Simulation summary

a fit to the RPA's screening (on r²SCAN's bands) predicts that In3AlSb2As2 [C2] has a range-separation parameter μ of 1.13 Å⁻¹.
a fit to the RPA's screening (on r²SCAN's bands) predicts that BeZn2Si3As6 [I-42d] has a range-separation parameter μ of 1.22 Å⁻¹.
a fit to the RPA's screening (on r²SCAN's bands) gives CsLaZnTe3 [Cmcm] a range-separation parameter μ of 1.13 Å⁻¹.
a fit to the RPA's screening (on r²SCAN's bands) predicts that ScSeCl [Pmmn] has a range-separation parameter μ of 1.24 Å⁻¹.
a fit to the RPA's screening (on r²SCAN's bands) gives SrAl2ThO6 [P4/nbm] a range-separation parameter μ of 1.49 Å⁻¹.
a fit to the RPA's screening (on r²SCAN's bands) gives SrTaOF5 [Pmmn] a range-separation parameter μ of 1.39 Å⁻¹.
a fit to the RPA's screening (on r²SCAN's bands) predicts that ZnBeO2 [Pna21] has a range-separation parameter μ of 1.48 Å⁻¹.
a fit to the RPA's screening (on r²SCAN's bands) predicts that Rb12Zn17GeS24 [C2] has a range-separation parameter μ of 1.23 Å⁻¹.